First-principles data

Compound, Space group, System, Functional, Remark, Result, experimental value
trigonal InGaSTe, P-3m1, "nanosheet, thickness of 2 layers", rVV10, -, cleaving energy 0.38 J/m^2, -
cubic V₃W (110) surface, Fm-3m, 10.6 Å thick layer, DFT (PBEsol), -, work function φ 4.87 eV, -
Mo3Se4, R-3, "Te substituting for Se (3-fold site), 6.25% Te", vdW-DF2, -, theoretical widest band gap in the vicinity of the Fermi level 1.076 eV; theoretical HOMO-LUMO gap 0.000 eV, "undoped Mo3Se4 (Chevrel phase, R-3): band gap = 0 eV (a metal, no gap)"
tetragonal ordered PbSe₀.₅Te₀.₅ (101) surface, P4/nmm, 8.4 Å thick layer, DFT (PBEsol), -, surface energy 0.36 J/m^2, -
trigonal NaIrS₂ (10-10) surface, P-3m1, 6.3 Å thick layer, SCAN, doubtful: it includes the strain energy of another functional's geometry, surface energy 0.92 J/m^2, -
monoclinic ordered NbAs₀.₂₅P₀.₇₅, Pc, "neutral As-site vacancy, 32-atom supercell, referenced to the pure elements", DFT (PBEsol), -, formation energy 3.85 eV, -
tetragonal indium monobismuthide (InBi), P4/nmm, -, HSEsol, -, "near-Fermi-level density of states (DOS, window half-width ≈ 0.4 eV) 0.282 states/eV per atom", -
AuAg12Sn6, R-3, -, DFT (PBEsol), -, "near-Fermi-level density of states (DOS, window half-width ≈ 0.4 eV) 0.308 states/eV per atom", -
SrNiF4, -, "(010) film, about 7 Å thick (on the ordered crystal's own axes), with Br for the outermost F", DFT (PBEsol), doubtful, theoretical bandgap 0.68 eV, -
hexagonal Zn₃S₂Se, P6₃mc, "neutral Se-site vacancy, 48-site supercell", DFT (r2SCAN), -, average outward movement of the atoms coordinating the defect site -0.234 angstrom; largest host-atom relaxation distance 0.461 angstrom, -
tetragonal WPt₆Au, P4/mmm, "Pd on the Au site, on 1 of 4 sublattice sites", SevenNet-0 (machine-learned potential), -, substitution energy -0.15 eV, -
hexagonal Zr₅Sn₃S, P6₃/mcm, "neutral S-site vacancy, 36-site supercell", DFT (r2SCAN), "doubtful: the average over energy may be far from the value at the Fermi level itself, and can even change the other way", "near-Fermi-level density of states (DOS, window half-width ≈ 0.4 eV) 0.487 states/eV per atom", -
tetragonal HfZrCN, P4mm, -, hybrid DFT (HSE06), -, "near-Fermi-level density of states (DOS, window half-width ≈ 0.4 eV) 0.198 states/eV per atom", -
Ta6Al7, -, "(10-11) film, about 13 Å thick", hybrid DFT (HSE06), -, theoretical bandgap 0.00 eV, -
cubic Mo₃Ir, Pm-3n, "Hf on the Mo site, dopant: Hf, 8.33%", MVS, doubtful, "near-Fermi-level density of states (DOS, window half-width ≈ 0.4 eV) 1.065 states/eV per atom", -
orthorhombic MgVO₃ (010) surface, Cmcm, 5.1 Å thick layer, r2SCAN+rVV10, -, conduction band minimum below the vacuum level 3.33 eV, -